DFT results

Compound & System & Functional & Bond order (Wiberg) of the Ge–Cl linkage to the departing fragment & Partial charge on the central Ge from IAO population analysis [e] & Charge of the departing Cl atom in the intrinsic atomic orbital basis [e] & Wiberg bond order (WBO) of the forming germanium–fluorine bond \\
\hline
first transition state in the aqueous cleavage of the Ge-Cl bond of Ge(OH)3-Cl by HF with H3O⁺ & 3 further explicit waters, etchant at 1 mol/L, its parts already together, associative path; at this point: Ge-F forms and H transfer & ωB97M-V/SMD//B3LYP-D4 & 0.84 & 1.62 & -0.36 & 0.14 \\